Computed values

| Compound | Case | Functional | Remark | Result |
|---|---|---|---|---|
| low-density amorphous InGaZnO₄ (5.24 g/cm³) | Zn atom (bonded to 3 O and 1 H; to 4 O without the defect; 1.89 Å from the defect) at an O vacancy holding two H (charge 0; as two H on metals; the missing O was bonded to 2 Ga and 2 Zn; nearest metals Ga at 1.8 Å, Zn at 2.1 Å, Ga at 2.7 Å, Zn at 2.7 Å and Zn at 3.6 Å) | HSE06 on r2SCAN geometries | such values missed their lab check; a learned potential made the glass; includes a lasting rearrangement of the glass; the sign means little, as η is near 1 | ⁶⁷Zn quadrupolar coupling constant C_Q -28.4 MHz |
| amorphous phase of In-Ga-Zn-O with 1:1:4 cation stoichiometry | Zn atom (bonded to 4 O; 3.37 Å from the defect) at an O vacancy holding two H (charge 0; as two H on metals; the missing O was bonded to 4 Zn; nearest metals Zn at 1.9 Å, Zn at 2.0 Å, Zn at 2.1 Å, Zn at 2.1 Å and Zn at 3.7 Å) | r2SCAN meta-GGA | such values missed their lab check; a learned potential made the glass; includes a lasting rearrangement of the glass | ⁶⁷Zn quadrupolar coupling constant C_Q -18.0 MHz; EFG tensor asymmetry 0.67 |
| a-In-Zn-O (cation ratio In:Zn = 5:1) | Zn atom (bonded to 4 O; 3.86 Å from the defect) at an O vacancy holding one H (charge +1; as H on metal; the missing O was bonded to 4 In; nearest metals In at 2.0 Å, In at 2.2 Å, In at 2.8 Å, In at 3.0 Å and In at 3.6 Å) | r2SCAN meta-GGA | such values missed their lab check; a learned potential made the glass | ⁶⁷Zn quadrupolar coupling constant C_Q -17.6 MHz; EFG tensor asymmetry 0.14 |
| amorphous phase of In-Ga-Zn-O with 2:1:1 cation stoichiometry | Zn atom (bonded to 4 O at 1.88 to 2.02 Å), quenched, defect-free, sample ID 3 | r2SCAN meta-GGA | such values missed their lab check; a learned potential made the glass | ⁶⁷Zn quadrupolar coupling constant C_Q 21.4 MHz; EFG tensor asymmetry 0.76 |
| amorphous phase of In-Ga-Zn-O with 1:3:6 cation stoichiometry | Zn atom (bonded to 4 O; 3.10 Å from the defect) at an O vacancy holding two H (charge +2; as one H on metal and a hydroxyl; the missing O was bonded to 1 Ga and 3 Zn; nearest metals Ga at 1.8 Å, Zn at 2.1 Å, Zn at 2.3 Å, Zn at 2.8 Å and Zn at 3.3 Å) | HSE06 on r2SCAN geometries | such values missed their lab check; a learned potential made the glass; the structure isn't a minimum in HSE06 | ⁶⁷Zn quadrupolar coupling constant C_Q 33.3 MHz |
| amorphous phase of In-Ga-Zn-O with 1:2:1 cation stoichiometry | Zn atom (bonded to 4 O at 1.93 to 2.10 Å), quenched, defect-free, sample ID 2 | HSE06 on r2SCAN geometries | such values missed their lab check; a learned potential made the glass; the sign means little, as η is near 1 | ⁶⁷Zn quadrupolar coupling constant C_Q 10.5 MHz |
| a-Ga-Zn-O (cation ratio Ga:Zn = 2:1) | Zn atom (bonded to 4 O at 1.91 to 2.04 Å), quenched, defect-free, sample ID 2 | r2SCAN meta-GGA | such values missed their lab check; a learned potential made the glass | ⁶⁷Zn quadrupolar coupling constant C_Q 24.7 MHz; EFG tensor asymmetry 0.20 |
| amorphous phase of In-Ga-Zn-O with 5:1:3 cation stoichiometry | Zn atom (bonded to 4 O; 3.57 Å from the defect) at interstitial H (charge -1; as H on metal; nearest metals In at 1.8 Å, In at 2.3 Å, In at 2.4 Å, Zn at 2.7 Å and In at 3.4 Å) | LAK on r2SCAN geometries | such values missed their lab check; a learned potential made the glass; usually not the lowest form at this charge; includes a lasting rearrangement of the glass | ⁶⁷Zn quadrupolar coupling constant C_Q 20.2 MHz |
| amorphous phase of In-Ga-Zn-O with 2:1:3 cation stoichiometry | Zn atom (bonded to 4 O at 1.93 to 1.99 Å), quenched, defect-free, sample ID 1 | r2SCAN with semicore states | such values missed their lab check; a learned potential made the glass | ⁶⁷Zn quadrupolar coupling constant C_Q -14.6 MHz |
| amorphous phase of In-Ga-Zn-O with 1:1:2 cation stoichiometry | Zn atom (bonded to 4 O at 1.88 to 2.14 Å), quenched, defect-free, sample ID 2 | HSE06 on r2SCAN geometries | such values missed their lab check; a learned potential made the glass; the sign means little, as η is near 1 | ⁶⁷Zn quadrupolar coupling constant C_Q -25.7 MHz |
| a-In-Zn-O (cation ratio In:Zn = 1:5) | Zn atom (bonded to 4 O at 1.92 to 2.12 Å) (the lower in coupling of 2 such), quenched, defect-free, sample ID 1 | HSE06 on r2SCAN geometries | such values missed their lab check; a learned potential made the glass; the sign means little, as η is near 1 | ⁶⁷Zn quadrupolar coupling constant C_Q -19.6 MHz |
| amorphous phase of In-Ga-Zn-O with 2:1:2 cation stoichiometry | Zn atom (neighbours O at 1.91, 2.04 and 2.04 Å; H at 1.71 Å; nearest metal Zn at 2.78 Å; 1.71 Å from the defect) at an O vacancy holding two H (charge +2; as one H on metal and a hydroxyl; the missing O was bonded to 1 In, 1 Ga and 2 Zn; nearest metals Zn at 1.8 Å, Zn at 2.0 Å, Ga at 2.2 Å, In at 2.9 Å and Zn at 3.3 Å) | LAK on r2SCAN geometries | such values missed their lab check; a learned potential made the glass | ⁶⁷Zn quadrupolar coupling constant C_Q 21.7 MHz; EFG tensor asymmetry 0.68 |